Calculated properties

Q: What does DFT-r2SCAN give for Cu₄GeZn (Cmcm)?
A: The resistivity times mean free path along worst axis is 15.3 ×10⁻¹⁶ Ω m².

Task: estimate the DFT-HSE06 result for Ca2LaUO6 (Pc).
Answer: sizes of the largest moments within atomic spheres (U) 0.86 μB

Task: estimate the DFT-HSE06 result for O₂ScTeY (P2₁/m).
Answer: calculated least direct gap 2.93 eV, calculated band gap with spin-orbit coupling 1.94 eV and calculated least direct gap with spin-orbit coupling 2.83 eV

Task: estimate the DFT-r2SCAN result for F₆Rb₂SbTl (R3).
Answer: r2SCAN gap without the coupling 4.29 eV

Task: estimate the DFT-r2SCAN result for beta-zinc borate phosphate.
Answer: nearest neighbours (B–O) 1.37 Å, nearest neighbours (P–O) 1.53 Å and nearest neighbours (Zn–O) 1.91 Å

Q: What does DFT-r2SCAN give for 121Sb Mössbauer spectroscopy of Au₂GaSb (R3m)?
A: The isomer shift against InSb (Sb) is -2.33 mm/s, the quadrupole coupling (Sb) is 0.93 mm/s, the field gradient Vzz (Sb) is -2.12 ×10²¹ V/m² and the field gradient's asymmetry (Sb) is 0.00.

Q: What does DFT-r2SCAN give for RaNiIO6 (P312)?
A: The field gradient Vzz (Ra) is -43.2 ×10²¹ V/m², the field gradient's asymmetry (Ra) is 0.08, the field gradient Vzz (Ni) is -8.02 ×10²¹ V/m², the field gradient's asymmetry (Ni) is 0.19, the quadrupole coupling size (Ni) is 31.4 MHz and the highest NQR line (Ni) is 15.8 MHz.

Q: What does DFT-HSE06 give for CoO₇P₂Zn (P2₁/c)?
A: The sizes of the largest moments within atomic spheres (Co) is 2.65 μB.

Q: What does r2SCAN+rVV10 give for Bi₆In₈Sn (R3̄)?
A: The nearest neighbours (In–Bi) is 3.10 Å and the nearest neighbours (Sn–Bi) is 3.17 Å.

Task: estimate the r2SCAN+rVV10 result for AuBr₆HgNa₂ (P1).
Answer: electron effective mass 6.90 electron masses

Task: estimate the r2SCAN+U result for NpO₆Ra₃ (C2/m).
Answer: energy above hull 0.0 meV/atom and density 8.58 g/cm³

Task: estimate the r2SCAN+rVV10 result for TlBiZn2Cl8 (R-3).
Answer: formation energy -1.3 eV per atom

Q: What does DFT-r2SCAN give for IrRh₃Y₂ (R3̄m)?
A: The shear modulus is 73.2 GPa, the Young's modulus is 193 GPa, the Poisson ratio is 0.32, the density is 10.7 g/cm³, the hydrostatic bulk modulus is 179 GPa and the universal anisotropy index is 0.31.

Task: estimate the DFT-r2SCAN result for IrO₅P (C2/c).
Answer: sizes of spin moments (with spin-orbit coupling, Ir) 0.36 μB and net spin moment (with spin-orbit coupling) 0.95 μB per formula unit

Task: estimate the DFT-r2SCAN result for MoS₆V₃ (P6₃22).
Answer: quadrupole coupling size (S) 3.18 MHz and highest NQR line (S) 1.62 MHz

Q: What does r2SCAN+rVV10 give for Br₂SSr₂ (P3̄m1)?
A: The distance to the next valence band is 0.05 eV.